First-principles data

B3LYP-D4/C-PCM with 12 explicit outer waters gives aqueous [Bi(H2O)8]³⁺ (square antiprismatic, singlet) a d_avg(Bi–OH₂) of 2.542 Å, an average number of solute–outer water hydrogen bonds with the solute as donor of 15.5 and a mean number of hydrogen bonds donated to the solute by outer-shell water molecules of 6.